{"compound": "MoPt2Se8V", "space_group": "P2, no. 3", "system": "neutral platinum vacancy (site 1 of 2), 24-atom cell, from the pure elements", "method": "rVV10", "formation energy [eV]": 1.65}
{"compound": "PtSeTe", "space_group": "P-3m1", "system": "neutral Se vacancy, 24-atom cell, from the pure elements", "method": "r2SCAN+D3(BJ)", "formation energy [eV]": 1.75}
{"compound": "CrGeV6", "space_group": "Pm-3, no. 200", "system": "neutral hydrogen at an interstitial site, 32-atom cell, from the pure elements", "method": "HSE06", "remark": "doubtful: it includes the strain energy of another functional's geometry", "formation energy [eV]": -0.40}
{"compound": "CdMgO2", "space_group": "Pmmn, no. 59", "system": "neutral oxygen vacancy (next to 4 Cd and 2 Mg), 32-atom cell, from the pure elements", "method": "PBEsol", "formation energy [eV]": 3.50}
{"compound": "Ti2Ru3Ga", "space_group": "P-3m1", "system": "neutral Ru vacancy (next to 3 Ga and 5 Ti), 36-atom cell, from the pure elements", "method": "PBEsol", "formation energy [eV]": 2.24}
{"compound": "In3GaTe3S", "space_group": "Cm", "system": "neutral S-on-In antisite (4-fold site), 32-atom cell, from the pure elements", "method": "PET-OMat-S (machine-learned potential)", "formation energy [eV]": 2.07}
{"compound": "CuSbSe", "space_group": "Pnma, no. 62", "system": "neutral copper vacancy, 24-atom cell, from the pure elements", "method": "HSE06", "remark": "doubtful: it includes the strain energy of another functional's geometry", "formation energy [eV]": 0.70}
{"compound": "Mo2S5Te3W2", "space_group": "Pm, no. 6", "system": "neutral tellurium vacancy (site 2 of 3), 24-atom cell, from the pure elements", "method": "PET-OMat-S (machine-learned potential)", "remark": "doubtful: it includes the strain energy of another functional's geometry", "formation energy [eV]": 2.17}
{"compound": "CoSe", "space_group": "P-3m1, no. 164", "system": "neutral hydrogen at an interstitial site, 36-atom cell, Co-rich", "method": "r2SCAN", "remark": "doubtful: it includes the strain energy of another functional's geometry", "formation energy [eV]": 0.58}
{"compound": "In2SSe", "space_group": "P63mc, no. 186", "system": "neutral sulfur interstitial, 48-atom cell, from the pure elements", "method": "r2SCAN", "remark": "doubtful: it includes the strain energy of another functional's geometry", "formation energy [eV]": 1.82}
{"compound": "Hf2Se3TaTe3", "space_group": "P3m1, no. 156", "system": "neutral hafnium vacancy (next to 6 Te), 36-atom cell, from the pure elements", "method": "LDA", "remark": "doubtful: it includes the strain energy of another functional's geometry", "formation energy [eV]": 4.26}
{"compound": "K3PdH5", "space_group": "P4/mbm", "system": "neutral H vacancy (1-fold site), 36-atom cell, from the pure elements", "method": "r2SCAN", "formation energy [eV]": 1.24}
{"compound": "As2CaRb2Sr", "space_group": "P-4m2, no. 115", "system": "neutral strontium vacancy, 24-atom cell, from the pure elements", "method": "r2SCAN", "formation energy [eV]": 4.33}
{"compound": "MgS8Sr3Y3", "space_group": "R-3m, no. 166", "system": "neutral yttrium vacancy, 30-atom cell, from the pure elements", "method": "HSE06", "remark": "doubtful: it includes the strain energy of another functional's geometry", "formation energy [eV]": 5.62}
{"compound": "BCaPt3", "space_group": "P-31m, no. 162", "system": "neutral argon at an interstitial site, 30-atom cell, from the pure elements", "method": "PBEsol", "formation energy [eV]": 7.15}
{"compound": "U2W", "space_group": "I4/mmm, no. 139", "system": "neutral uranium vacancy, 27-atom cell, W-rich", "method": "PBEsol", "formation energy [eV]": 2.55}
{"compound": "La10Sb3Sn3", "space_group": "P-62m, no. 189", "system": "neutral lanthanum vacancy (next to 10 La, 3 Sb and 2 Sn), 32-atom cell, from the pure elements", "method": "PBEsol", "formation energy [eV]": 2.42}
{"compound": "FeIr3Zn2", "space_group": "Cmmm", "system": "neutral Zn vacancy (site 1 of 3), 36-atom cell, from the pure elements", "method": "r2SCAN", "formation energy [eV]": 2.75}
{"compound": "BN2Ti4", "space_group": "Cmcm, no. 63", "system": "neutral nitrogen vacancy, 42-atom cell, from the pure elements", "method": "PET-MAD-S 1.6 (machine-learned potential)", "formation energy [eV]": 4.56}
{"compound": "AgLa5Mg4", "space_group": "P4/mmm, no. 123", "system": "neutral antisite magnesium on the silver sublattice, 40-atom cell, from the pure elements", "method": "HSE06", "remark": "doubtful: it includes the strain energy of another functional's geometry", "formation energy [eV]": 0.43}
{"compound": "Ge5Si2Sn", "space_group": "Amm2, no. 38", "system": "neutral germanium vacancy (site 2 of 4), 32-atom cell, from the pure elements", "method": "HSE06", "remark": "doubtful: it includes the strain energy of another functional's geometry", "formation energy [eV]": 3.18}
{"compound": "TiSiGe", "space_group": "Fdd2", "system": "neutral Ti vacancy, 36-atom cell, from the pure elements", "method": "SCAN", "remark": "doubtful: it includes the strain energy of another functional's geometry", "formation energy [eV]": 3.80}
{"compound": "Ag2Cu3Pd4", "space_group": "C2/m, no. 12", "system": "neutral hydrogen at an interstitial site, 36-atom cell, from the pure elements", "method": "r2SCAN", "formation energy [eV]": -0.13}
{"compound": "B2CaLaNi6Pt2", "space_group": "P6/mmm, no. 191", "system": "neutral boron vacancy, 36-atom cell, from the pure elements", "method": "r2SCAN", "formation energy [eV]": 2.26}